Within r2SCAN+rVV10 with HSE06 band edges, an As interstitial defect (Asᵢ) in BiSbTe₃ [P2/m, no. 10] (atomically ordered alloy) (remark: an unsure finite-size correction; a lower state may be missing; this method missed its lab check on levels) is found to have a zero-phonon line for electron capture in charge state 0 of 0.35 eV, a relaxation energy for electron capture in charge state 0 of 0.38 eV and a classical barrier for nonradiative electron capture in the 0 charge state of 0.00 eV. Within r2SCAN+rVV10 with HSE06 band edges, a Co interstitial defect (Coᵢ) in rhombohedral bismuth selenide (remark: a lower state may be missing; this method missed its lab check on levels) is found to have a ZPL (h⁺ capture at q = +1) of 0.58 eV and a dFC (hole capture, initial charge state +1) of 0.40 eV. A Si interstitial defect (Siᵢ) in Bi₃SbTe₆ [R-3m, no. 166] (atomically ordered alloy) was studied in r2SCAN+rVV10 with HSE06 band edges (remark: a lower state may be missing; this method missed its lab check on levels), where its ZPL (h⁺ capture at q = +3) equals 0.45 eV, its dFC (hole capture, initial charge state +3) equals 0.18 eV, its average vibrational quantum for hole capture by a center of charge +3 equals 15 meV, its Huang–Rhys factor (lower bound) for hole capture in the +3 charge state equals 12.1, its ΔEb (classical, nonradiative hole capture, q = +3) equals 0.10 eV and its full width at half maximum of the emission band at 300 K for hole capture at charge +3 equals 0.23 eV. Within hybrid DFT (HSE06), a substitutional Ca impurity at the In site (CaIn) in InAl₃As₄ [P-43m, no. 215] (atomically ordered alloy) (remark: not converged with the cell's size; not checked against measurements) is found to have a zero-phonon line for electron capture in charge state 0 of 1.89 eV, a relaxation energy for electron capture in charge state 0 of 0.27 eV, a ⟨ħω⟩ (e⁻ capture, initial q = 0) of 26 meV, a lower bound on the Huang–Rhys factor S for electron capture in charge state 0 of 10.0, a classical barrier for nonradiative electron capture in the 0 charge state of 2.49 eV and a luminescence peak if a centre of charge 0 captures an electron radiatively of 1.62 eV. A substitutional Mo impurity at the Si site (MoSi) in zircon-type ZrSiO₄ was studied in hybrid DFT (HSE06), where its zero-phonon line for electron capture in charge state +2 equals 3.59 eV, its relaxation energy for electron capture in charge state +2 equals 1.19 eV, its ⟨ħω⟩ (e⁻ capture, initial q = +2) equals 99 meV, its lower bound on the Huang–Rhys factor S for electron capture in charge state +2 equals 12.0, its classical barrier for nonradiative electron capture in the +2 charge state equals 1.21 eV and its luminescence peak if a centre of charge +2 captures an electron radiatively equals 2.40 eV. Within DD-RSH-CAM, a substitutional C impurity at the Mo site (CMo) in 3R-molybdenum disulfide [R3m, no. 160] is found to have a zero-phonon line for electron capture in charge state 0 of 0.92 eV, a relaxation energy for electron capture in charge state 0 of 0.09 eV, a luminescence peak if a centre of charge 0 captures an electron radiatively of 0.82 eV and a full width at half maximum of the emission band at 300 K for electron capture at charge 0 of 0.17 eV. Within hybrid DFT (HSE06), a substitutional Sb impurity at the Mg site (SbMg) in MgZn₇Se₈ [F-43m, no. 216] (atomically ordered alloy) is found to have a zero-phonon line for electron capture in charge state +2 of 1.92 eV, a relaxation energy for electron capture in charge state +2 of 0.42 eV, a ⟨ħω⟩ (e⁻ capture, initial q = +2) of 25 meV, a lower bound on the Huang–Rhys factor S for electron capture in charge state +2 of 17.2, a classical barrier for nonradiative electron capture in the +2 charge state of 1.33 eV and a luminescence peak if a centre of charge +2 captures an electron radiatively of 1.50 eV.